Calculated properties

Task: estimate the r²SCAN result for V4C2AsP (P-6m2) (1 + 1 superlattice).
Answer: formation energy -0.7 eV/atom

Q: What does PBEsol give for Mg₄S₂TeSe (R3m) (m/n superlattice, m = 1, n = 1)?
A: The formation energy is -1.2 eV/atom.

Task: estimate the PBEsol result for Hf2GeSiO8 (Cmmm).
Answer: formation energy -2.9 eV/atom

Q: What does optB86b-vdW give for a 2D sheet of SnSSe?
A: The formation energy is -0.4 eV/atom.

Task: estimate the PBE+D3(BJ) result for a sheet of PtTe2.
Answer: formation energy -0.2 eV/atom

Q: What does MACE-MPA-0 (machine-learned potential) give for ScInO₃ (P3m1) (m/n superlattice, m = 1, n = 1)?
A: The formation energy is -2.6 eV/atom.

Task: estimate the PBEsol result for Al₂B₂N₂AsP (P3m1) (m/n superlattice, m = 2, n = 2).
Answer: formation energy -0.7 eV/atom

Task: estimate the PBE+D2 result for In₂MnNi (P4/mmm) (remark: doubtful: it includes the strain energy of another functional's geometry).
Answer: formation energy 0.1 eV/atom

Q: What does SCAN give for A15 Mo₃Ge (Pm3̄n) (remark: doubtful: it includes the strain energy of another functional's geometry)?
A: The formation energy is -0.2 eV/atom.
In the lab, Mo3Ge (Pm-3n) shows a formation enthalpy of -21 kJ/mol, or -0.0544 eV/atom.

Task: estimate the MACE-MPA-0 (machine-learned potential) result for LaThZn₄ (Pmma) (m/n superlattice, m = 2, n = 2).
Answer: formation energy -0.3 eV/atom

Task: estimate the PBE result for CuIr (P4/nmm) (m/n superlattice, m = 2, n = 2).
Answer: formation energy 0.1 eV/atom

Q: What does PBE+D3(BJ) give for PbSiGe₂ (R3m) (remark: doubtful: it includes the strain energy of another functional's geometry)?
A: The formation energy is 0.2 eV/atom.